r²SCAN run on PbHfS3 (space group Pnma) finished: total energy with respect to the Pm-3m structure = -199.3 meV/atom
HSE06 run on Pd3Al (space group I4/mmm) (remark: doubtful: it includes the strain energy of another functional's geometry) finished: total energy with respect to the Pm-3m structure = -17.29 meV/atom
RPA@r²SCAN run on Li3N (space group P6/mmm) finished: total energy with respect to the Pm-3m structure = -8.98 meV/atom
WC run on Ni3Fe (space group Pmmm) (remark: doubtful: it includes the strain energy of another functional's geometry) finished: total energy with respect to the Pm-3m structure = 35.55 meV/atom